First-principles data

orthorhombic IrSi (space group No. 62), F bound to the Si vacancy by RPBE on rescaled r2SCAN geometries (remark: not checked against measurements) → log10 of the vacancy concentration per host atom required to trap 50% of the F at 100 °C -28.9, log10 of the vacancy concentration per host atom required to trap 50% of the F at 400 °C -16.4, log10 of the vacancy concentration per host atom required to trap 50% of the F at 800 °C -10.6
trigonal Ni2Al3 (space group No. 164), F bound to the Ni vacancy by r2SCAN (remark: not checked against measurements) → log10 of the vacancy concentration per host atom required to trap 50% of the F at 100 °C -14.9, log10 of the vacancy concentration per host atom required to trap 50% of the F at 400 °C -8.5, log10 of the vacancy concentration per host atom required to trap 50% of the F at 800 °C -5.5
cubic Au (space group No. 225), F at a vacancy trap site by RPBE on rescaled r2SCAN geometries (remark: not checked against measurements; it has a very soft mode at the vacancy, so its vibrations are rough) → log10 of the vacancy concentration per host atom required to trap 50% of the F at 100 °C -17.6, log10 of the vacancy concentration per host atom required to trap 50% of the F at 400 °C -10.4, log10 of the vacancy concentration per host atom required to trap 50% of the F at 800 °C -7.1
MoSi2 (space group I4/mmm), F trapped at a vacancy of Mo by r2SCAN+rVV10 on rescaled r2SCAN geometries (remark: not checked against measurements) → log10 of the vacancy concentration per host atom required to trap 50% of the F at 100 °C -59.4, log10 of the vacancy concentration per host atom required to trap 50% of the F at 400 °C -33.0, log10 of the vacancy concentration per host atom required to trap 50% of the F at 800 °C -20.7